gaseous Ru(MeCp)(NH2)⁻, doublet, anion of: amido(methylcyclopentadienyl)ruthenium by PBE0-D3(BJ)//ωB97X-D3(BJ) => electronic energy of the quartet relative to the doublet 0.60 eV
gaseous Mo(CO)2⁻, doublet, anion of: dicarbonylmolybdenum by PBE0-D3(BJ)//ωB97X-D3(BJ) => electronic energy of the quartet relative to the doublet 0.20 eV
gaseous IrF2(OH)⁺, doublet, cation of: difluoro(hydroxo)iridium by PBE0-D3(BJ)//ωB97X-D3(BJ) => electronic energy of the quartet relative to the doublet 0.26 eV
gaseous OsO2⁺, doublet, cation of: osmium dioxide by ωB97M-V//ωB97X-D3(BJ) (remark: spin-contaminated) => electronic energy of the quartet relative to the doublet 0.21 eV
gaseous Mo(C2H4)(CO)3⁺, doublet, cation of: tricarbonyl(ethylene)molybdenum by B2GP-PLYP-D3(BJ)//ωB97X-D3(BJ) => electronic energy of the quartet relative to the doublet 0.44 eV
gaseous Zr(NH2), name: amidozirconium by PBE0-D3(BJ)//ωB97X-D3(BJ) (remark: a ground state's spin is unsure) => electronic energy of the quartet relative to the doublet -0.03 eV
gaseous Mo(allyl)(CO)2, name: (allyl)dicarbonylmolybdenum by r2SCAN-D4//ωB97X-D3(BJ) (remark: a ground state's spin is unsure) => electronic energy of the quartet relative to the doublet 0.22 eV
gaseous TiCl(NMe2)⁻, doublet, anion of: chloro(dimethylamido)titanium by B2GP-PLYP-D3(BJ)//ωB97X-D3(BJ) (remark: a ground state's spin is unsure; spin-contaminated) => electronic energy of the quartet relative to the doublet 0.07 eV